Calculated properties

Calculations on a (1 0 1)-oriented Ba₄Mg₃ surface in I4/mmm (12.5-Å-thick slab) with DFT (LDA) yield a density of states within about 0.2 eV of the Fermi energy of 0.937 states/eV per atom.
Calculations on CoNi₂Pd in Cm with DFT (r2SCAN) yield a cell length a of 4.466 Å, a length of lattice vector b of 2.579 Å and a c of 8.368 Å.